{"formula": "cubic ZrO2(111) surface", "case": "O termination above Zr, from the bulk band edges", "xc": "HSE06 hybrid DFT", "ionization potential [eV]": 7.82}
{"formula": "CoZrF6(01-12) surface", "sg": "R-3m", "case": "a half-occupied layer of F termination above CoZrF4", "xc": "r²SCAN+U", "surface energy [J/m²]": 0.37}
{"formula": "β-Si3N4", "case": "Ge at the Si position complexed with Ge at the Si position (GeSi–GeSi)", "xc": "r2SCAN meta-GGA", "binding energy (positive if they attract) (Ge_Si(0) + Ge_Si(0) → Ge_Si–Ge_Si(0)) [eV]": -0.05, "binding energy (positive if they attract) (Ge_Si(-2) + Ge_Si(0) → Ge_Si–Ge_Si(-2)) [eV]": 0.11}
{"formula": "GaAs", "sg": "F-43m", "case": "Cl migration by the interstitial mechanism, zinc-blende, charge +1", "xc": "r2SCAN meta-GGA", "migration barrier (in all three dimensions) [eV]": 1.20}
{"formula": "Ni0.75Cr0.25O", "sg": "Fm-3m", "case": "random alloy", "xc": "HSE06 hybrid DFT", "remark": "The cell didn't keep the structure that is given, since it was strained by 4%, so its values are those of a distorted form", "computed band gap [eV]": 1.99}
{"formula": "wolframite-type MgWO4", "sg": "P2/c", "case": "Mg-site vacancy (VMg)", "xc": "r²SCAN with HSE06 band edges", "remark": "further charges may be stable", "transition level above valence band (-1/-2) [eV]": 1.35, "transition level below conduction band (-1/-2) [eV]": 3.49}
{"formula": "FeAl6(110) surface", "sg": "Cmcm", "case": "Al termination above 2 Al", "xc": "r2SCAN meta-GGA", "surface energy [J/m²]": 1.40}
{"formula": "Ca5AuZn2(110) surface", "sg": "I4/mcm", "case": "a half-occupied layer of Ca2Au2 termination above 2 Ca", "xc": "r2SCAN meta-GGA", "tensile surface stress averaged over directions [N/m]": 0.5}
{"formula": "Sr2BN2F", "sg": "Pnma", "case": "O at the N position (ON), Wyckoff position 4c at (0.32, 0.25, 0.73), growth conditions giving the defect its lowest formation energy", "xc": "r²SCAN with HSE06 band edges", "remark": "further charges may be stable", "formation energy with Fermi level at valence band top (charge +1) [eV]": -1.66, "formation energy with Fermi level at valence band top (charge -1) [eV]": 4.67}
{"formula": "AgInS2", "sg": "Pna21", "case": "Sn on In's site", "xc": "r²SCAN with HSE06 band edges", "unpaired electrons (charge +1)": 0.00, "unpaired electrons (charge 0)": 1, "unpaired electrons (charge -1)": 0.00}
{"formula": "SnP4O11(010) surface", "sg": "Cmce", "case": "Sn termination above 2 O", "xc": "r2SCAN meta-GGA", "surface energy [J/m²]": 0.22}
{"formula": "4H-SiC", "case": "vanadium at the Si position complexed with F at the C position", "xc": "HSE06 hybrid DFT", "remark": "F_C–V_Si(+4) may not be converged", "net spin moment (charge +4) [μB]": 0}
{"formula": "LuNiO3 perovskite", "sg": "P21/c", "case": "Lu and Ni on each other's sites, charge: 0", "xc": "r²SCAN+U", "energy to exchange two nearby atoms [eV]": 2.30}
{"formula": "AgZnGaSe3", "sg": "Cm", "case": "V_Ag migration, ion charge: 1, path: the easiest", "xc": "HSE06 on a learned potential's paths", "migration barrier [eV]": 0.65}
{"formula": "Ba2SrO3", "sg": "Immm", "case": "(101) surface, ending in BaO over SrO", "xc": "r2SCAN meta-GGA", "surface energy [J/m²]": 0.63}
{"formula": "Pt3Si", "sg": "Pnma", "case": "dilute Sb solute", "xc": "r2SCAN meta-GGA", "remark": "it replaces Si", "heat of solution at saturation [eV]": 0.73, "change of volume [Å³ per solute atom]": 9.7}